Simulation summary

r²SCAN run on cubic VCoGe [F4̄3m] finished: bulk modulus = 194 GPa
r2SCAN+rVV10 run on monoclinic Sb₃Te₂Se₂ [C2/m] finished: bulk modulus = 34 GPa